Computed values

crystal & space group & case & theory & remark & dipolar hyperfine constant T(¹⁸³W) (A∥ = A$_{iso}$ + 2T) [MHz] \\
\hline
monoclinic hafnium(IV) oxide & - & pair made of Si incorporated on the Hf sublattice and W incorporated on the Hf sublattice, charge -1, spin 1/2, about C1 symmetry, nucleus: W with 7 O at 2.04 to 2.18 Å, part of the defect and with the most spin & HSE06 hybrid DFT & transition-metal guests' couplings missed their lab check; may be spin-contaminated; the orbital term is left out, and may be large; the isotropic part lacks core polarization; in a test radical the isotropic part was over 25% off the all-electron value & -18.5 \\
hafnium zirconate & Pc & pair made of La incorporated on the Hf sublattice and W incorporated on the Hf sublattice, polar orthorhombic phase, Hf and Zr in alternate (001) planes, charge -2, spin 3/2, about C1 symmetry, nucleus: W with 6 O at 2.07 to 2.19 Å, part of the defect and with the most spin & r2SCAN on HSE06 geometries & transition-metal guests' couplings missed their lab check; the orbital term is left out, and may be large; the isotropic part lacks core polarization; in a test radical the isotropic part was over 25% off the all-electron value & -1.93 \\